Compound & Space group & Case & Functional & Remark & Result & measured \\
\hline
yttrium indium gallium nitride (YInGaN3) & C2/m & - & MACE-MPA-0 (machine-learned potential) & - & ΔHf -0.4 eV atom⁻¹ & - \\
BeLa3PS4 & P-43m & +2.4% (111) biaxial strain & DFT (PBEsol) & - & lattice parameter a 6.131 Å; crystal density 4.221 g/cm3; ⟨dNN⟩ 2.454 Å; minimum first-shell distance around S 2.084 Å; longest S bond length in the first coordination shell 2.112 Å; perpendicular strain ε⊥ along the (111) normal -2.056 % & - \\
barium strontium titanium oxide (BaSrTi2O6) & P4/mmm & -1.5% (001) biaxial strain & r2SCAN meta-GGA & doubtful & hole eff. mass (directional harmonic avg.) 1.142 m_0 & - \\
Fe6PtNi intermetallic & P4/mmm & +1% (001) biaxial strain & DFT (PBEsol) & - & lattice parameter a 3.936 Å; lattice parameter c 6.096 Å; crystal density 10.35 g/cm3; ⟨dNN⟩ 2.467 Å; minimum first-shell distance around Fe 2.443 Å; longest Fe bond length in the first coordination shell 3.048 Å & - \\
niobium phosphide (NbP) & P-6m2 & - & SCAN & - & density of states within about 0.2 eV of the Fermi energy 0.222 states/eV per atom & - \\
HfZrW2P4 & Pmm2 & -0.75% biaxial strain in the (010) plane & r2SCAN meta-GGA & - & lattice parameter a 3.248 Å; b lattice parameter 3.423 Å; lattice parameter c 11.52 Å; crystal density 9.869 g/cm3; ⟨dNN⟩ 2.497 Å; minimum first-shell distance around W 2.433 Å & - \\
MgGeO2 & Cmc21 & - & revPBE & doubtful: it includes the strain energy of another functional's geometry & ΔHf -1.6 eV atom⁻¹ & - \\
body-centered cubic Ta & - & +1.5% (110) biaxial strain & optB88-vdW & - & density of states within about 0.2 eV of the Fermi energy 1.417 states/eV per atom; average electron speed at the Fermi level 5.702 10⁵ m/s; average in-plane stress (tensile positive) 3.565 GPa & - \\
TiBiFe2O6 & R3 & - & r2SCAN meta-GGA & not the ground state & density of states within about 0.2 eV of the Fermi energy 0.474 states/eV per atom; DOS spin polarization near EF -100 %; largest local magnetic moment (spin contribution) 3.919 Bohr magnetons & - \\
WMo3S3Te5 & Pm & +0.8% (001) biaxial strain & r2SCAN meta-GGA & - & electron effective mass m* 0.67 m_0 & - \\
PtBi2 & I4/mmm & - & DFT (PBE) & - & density of states within about 0.2 eV of the Fermi energy 0.436 states/eV per atom; average electron speed at the Fermi level 7.819 10⁵ m/s & - \\
hexagonal CrTe & - & +1% (0001) biaxial strain & DFT (PBEsol) & not the ground state & density of states within about 0.2 eV of the Fermi energy 1.197 states/eV per atom; average electron speed at the Fermi level 3.053 10⁵ m/s; largest local magnetic moment (spin contribution) 3.656 Bohr magnetons & unstrained CrTe (NiAs type, P63/mmc): ordered moment 2.45 μB (for Cr) \\